Crystal, Space group, Theory, Remark, Result, expt.
BaSc2Te4, Pnma, a fit to the RPA's screening (on r²SCAN's bands), -, inverse range of the screening 1.19 Å⁻¹, -
"InGaO3(11-20) contacted by gold(110), fit 2", -, r²SCAN+rVV10 with HSE06 band edges, this method failed a lab check: a barrier's change between two metals on one substrate, electron barrier 0.705 eV; hole barrier 2.59 eV, -
silver chloride (100) contacted by silver(100), -, r²SCAN+rVV10 with HSE06 band edges, this method failed a lab check: a barrier's change between two metals on one substrate, electron barrier 0.851 eV; hole barrier 1.51 eV, "Ag on AgCl: Schottky barrier for electrons = 1.1 eV (single crystal, evaporated Ag contact, photoelectric threshold and Fowler analysis, internal photoemission)"
MgMoN2(10-12) contacted by LiZn(100), -, r²SCAN+rVV10 with HSE06 band edges, this method failed a lab check: a barrier's change between two metals on one substrate, electron barrier 1.18 eV; hole barrier 0.0956 eV, -
R-3m Bi2GeTe4(0001) on Pbca HfO2(010), -, r²SCAN+rVV10 with HSE06 band edges, -, valence offset (film less substrate) 2.99 eV; conduction offset (film less substrate) -2.67 eV, -
BiITe on PtSeS, -, r²SCAN+rVV10 with HSE06 band edges, this method failed a lab check: barrier for holes, hole barrier from the lower sheet into the upper -0.800 eV, -
Pmc21 InGaN2(100) [wurtzite (11-20)] on I-42d ZnSnP2(100), -, r²SCAN+rVV10, -, work of separation 1.38 J/m²; shortest distance across 1.74 Å; interface dipole -1.17 eV, -
tricalcium tungstate (001)/calcium sulfide (100) heterostructure, -, r²SCAN+rVV10 with HSE06 band edges, -, valence offset (film less substrate) -1.88 eV; conduction offset (film less substrate) -0.660 eV, -